rev-vdW-DF2 run on N2 adsorbed on Al-terminated NiAl(100) (remark: this method missed its lab check on binding energies) finished: harmonic free energy of adsorption at 10 Pa (200 °C) = 0.19 eV, harmonic free energy of adsorption at 10 Pa (300 °C) = 0.44 eV, harmonic free energy of adsorption at 10 Pa (400 °C) = 0.69 eV
r²SCAN+rVV10//rev-vdW-DF2 run on Al(dmap)(CH3)2 adsorbed on Al/Cu-terminated θ-CuAl2(101), dmap: 1-dimethylamino-2-propoxide (remark: the same calculation in rev-vdW-DF2 missed its lab check on binding energies) finished: harmonic free energy of adsorption at 10 Pa (200 °C) = -0.26 eV, harmonic free energy of adsorption at 10 Pa (300 °C) = 0.02 eV, harmonic free energy of adsorption at 10 Pa (400 °C) = 0.29 eV
optB88-vdW//rev-vdW-DF2 run on AlH2F adsorbed on the ZrAl3(110) surface, D0₂₃ structure, Al-terminated (remark: the same calculation in rev-vdW-DF2 missed its lab check on binding energies) finished: harmonic free energy of adsorption at 10 Pa (200 °C) = -0.72 eV, harmonic free energy of adsorption at 10 Pa (300 °C) = -0.46 eV, harmonic free energy of adsorption at 10 Pa (400 °C) = -0.20 eV
r²SCAN+rVV10//rev-vdW-DF2 run on adsorbed CH3CH2CH2N(CH3)CH3 on Al-terminated Ni2Al3(10-11) (remark: the same calculation in rev-vdW-DF2 missed its lab check on binding energies) finished: harmonic free energy of adsorption at 10 Pa (200 °C) = 0.14 eV, harmonic free energy of adsorption at 10 Pa (300 °C) = 0.41 eV, harmonic free energy of adsorption at 10 Pa (400 °C) = 0.68 eV